B$_3$Al$_2$P$_4$As (R3m)
functional: DFT (PBEsol)
heat of formation: -0.16 eV/atom

hexagonal close-packed titanium, +2% uniaxial strain along [0001]
functional: hybrid DFT (HSE06)
average DOS within approximately ±0.2 eV of the Fermi level: 0.574 states/eV per atom
mean magnitude of the group velocity on the Fermi surface: 4.135 10⁵ m/s
energy difference ΔE with respect to the unstrained lattice: 4.662 meV atom⁻¹
uniaxial normal stress (compression negative): 4.352 GPa

magnesium mercury sulfide (MgHgS$_2$) (R$\bar{3}$m)
functional: r²SCAN+D3(BJ)
mean atomic volume: 23.6 Å^3/atom

CdHgTe2 (P-4m2), 2 + 2 superlattice
functional: hybrid DFT (HSE06)
calculated bandgap: 0.66 eV

rubidium copper gold carbide (Rb$_2$CuAuC$_4$) (Pmmm), at 0.5 GPa
functional: DFT (PBEsol)
lowest zone-center optical phonon frequency (negative if imaginary): 25.43 cm-1

cadmium hafnium oxide (Cd$_6$HfO$_8$) (Fm$\bar{3}$m)
functional: r²SCAN+D3(BJ)
reciprocal of the direction-averaged inverse hole effective mass: 0.850 m0

SrPt$_2$Cu$_3$ intermetallic (P6/mmm)
functional: DFT (r2SCAN)
average DOS within approximately ±0.2 eV of the Fermi level: 0.350 states/eV per atom
free-carrier plasma energy averaged over all directions: 5.199 eV
basal-plane Drude plasma energy ħω_p: 4.802 eV
c-axis Drude plasma frequency: 5.913 eV
orientation-averaged ρλ product: 14.04 10⁻¹⁶ Ω m²
basal-plane resistivity scaling figure of merit (ρ$_{0λ}$): 15.67 10⁻¹⁶ Ω m²

RhPdAg$_4$ intermetallic (Pmmm)
functional: DFT (PBEsol)
remark: without LO-TO splitting
maximum zone-center phonon frequency (no LO-TO splitting): 201 cm-1